First-principles data

With PBE0-D3(BJ)/SMD//B3LYP-D4, we obtain for the aqueous reaction SiF3-NHSi(OH)3 + F⁻ (Si–N cleavage, SiN_x cluster model) (microsolvated by 3 extra waters, 1 mol/L etchant, associative route) (remark: this method missed its lab check; ωB97M-V's Si-N barriers are far below those from measured etch rates) a Gibbs energy barrier at 25 °C (largest rise from the reactants or any minimum reached first) of 44.2 kJ/mol and a log10 of the Eyring rate per bond in s⁻¹ (25 °C, 1 mol/L of etchant) of 5.0. With ωB97M-V/C-PCM//B3LYP-D4, we obtain for the aqueous cleavage of the Ta-N bond of TaO(OH)2-NHTaO(OH)2 (a cluster model of the oxidised surface of a nitride of Ta) by water (3 further explicit waters, in pure water, hydrolysis) (remark: this method missed its lab check; the metal has fewer neighbors than in many solids, so may react far more easily than its film; the metal may hold too few waters; ωB97M-V's barriers on metals are below measured ones; forms with a further bridge, which can be much lower, were left out) a Gibbs energy barrier at 25 °C (largest rise from the reactants or any minimum reached first) of 56.0 kJ/mol and a log10 of the Eyring rate per bond in s⁻¹ (25 °C, in pure water) of 3.0.